| compound | space group | system | method | max. displacement of host atoms [angstrom] |
|---|---|---|---|---|
| MgSc2MoO6 | R3 | neutral Sc interstitial, 40-atom cell | r2SCAN | 0.457 |
| triclinic La3Au8Al3 intermetallic | P-1 | neutral Vac(Au) (site 3 of 4), 28-atom supercell | r2SCAN | 0.109 |